Calculated properties

- orthorhombic HfFeB2 [Pnma, #62]: r2SCAN meta-GGA net spin moment 0.00 μB/atom